r2SCAN+rVV10 run on C17H11Cl2CuHgN5 (P-1, triclinic) finished: magnitude of the Cu spin magnetic moment with spin-orbit coupling = 0.63 Bohr magnetons
r2SCAN meta-GGA run on LaSi (lanthanum monosilicide) (Cmcm, orthorhombic) finished: ΔE_hull = 0.0 meV atom⁻¹, atomization energy per atom = 5.11 eV atom⁻¹, density ρ = 5.37 g/cc [experiment: LaSi (Pnma): density 5.43 g/cm³ (X-ray)]
r2SCAN+SOC run on CNS2F5 (P-1, triclinic) finished: valence-band spin splitting = 0.00 meV, linear-in-k valence-band spin-splitting parameter = 0.00 eV Å, conduction-electron spin splitting = 0.00 meV, CB spin-splitting coefficient α = 0.00 eV Å
r2SCAN meta-GGA run on Mg3Pt2Ga3 (Cmcm, orthorhombic) finished: distance between the nearest platinum and gallium atoms = 2.49 angstrom, distance between the nearest magnesium and gallium atoms = 2.72 angstrom, distance between the nearest magnesium and platinum atoms = 2.76 angstrom
r2SCAN+rVV10 run on C14H20Se4 (P21/c, monoclinic) finished: mean Bader basin volume V_Bader of C = 10.2 Å³, mean Bader basin volume V_Bader of H = 6.6 Å³, mean Bader basin volume V_Bader of Se = 28.9 Å³
r2SCAN meta-GGA run on LaFeSi2 (Cmcm, orthorhombic) (remark: metallic, and in good metals electrons carry most of the heat) finished: K/G = 1.40, longitudinal acoustic velocity = 5.79 km s⁻¹, transverse speed of sound = 3.50 km s⁻¹, average sound velocity = 3.87 km s⁻¹, θD = 435 K, minimum lattice thermal conductivity = 1.0 W/m·K
r2SCAN meta-GGA run on AgAu3Zn8 (Fmmm, orthorhombic) finished: maximum ρλ over the transport axes = 11.8 ×10⁻¹⁶ Ω m²
r2SCAN+rVV10 run on Mn3SbTe3 (P63/m) finished: largest local spin moment inside an integration sphere = 3.95 Bohr magnetons
r2SCAN meta-GGA run on HfCoGe (Pnma, orthorhombic) finished: magnitude of the Co spin magnetic moment with spin-orbit coupling = 1.00 Bohr magnetons, total spin moment (SOC included) = 0.92 μB per formula unit
r2SCAN+rVV10 run on CaBi3 (P-1, triclinic) finished: mean Bader basin volume V_Bader of Ca = 16.3 Å³, mean Bader basin volume V_Bader of Bi = 37.7 Å³
r2SCAN meta-GGA run on Cu5Zn (C2/m, monoclinic) (remark: metallic, and in good metals electrons carry most of the heat) finished: K/G = 2.89, longitudinal acoustic velocity = 4.99 km s⁻¹, transverse speed of sound = 2.43 km s⁻¹, average sound velocity = 2.73 km s⁻¹, θD = 357 K, minimum lattice thermal conductivity = 1.1 W/m·K
r2SCAN meta-GGA run on Ti6Sn2As (P-62m) finished: Ti 3d partial density of states at the Fermi level per eV per Ti atom = 0.75, Sn 5s partial density of states at the Fermi level per eV per Sn atom = 0.002, Sn 5p partial density of states at the Fermi level per eV per Sn atom = 0.10, As 4s partial density of states at the Fermi level per eV per As atom = 0.003, As 4p partial density of states at the Fermi level per eV per As atom = 0.033